Simulation summary

compound  symmetry  system  theory  result  expt.
tetragonal CuPdHf2  P4/mmm  (110) facet, thickness t = 6.9 Å  PET-MAD-S 1.6 (machine-learned potential)  surface energy 1.8 J/m²  -
α-PbO  -  substitutional Ir impurity at the Pb site (IrPb), 1 in every 16 substituted  GW (G0W0@HSE06)  calculated widest gap near the Fermi level 0.681 eV; calculated gap between filled and empty levels 0.681 eV  undoped PbO (tetragonal, P4/nmm): band gap 1.9 eV (indirect)